RPBE on r2SCAN geometries gives Y migration by the vacancy mechanism in Ta2N (P-31m) (on Ta's site, paired with a vacancy of Ta) (remark: the same calculation in r2SCAN missed its lab check) an E$_{a}$ for diffusion at constant c$_{v}$ of 3.41 eV.

RPBE on r2SCAN geometries predicts that vacancy-assisted Rh migration in hafnium(III) nitride (Fm$\bar{3}$m) (substitutional on the Hf site, paired with V_Hf) (remark: the same calculation in r2SCAN missed its lab check) has an E$_{a}$ for diffusion at constant c$_{v}$ of 2.61 eV.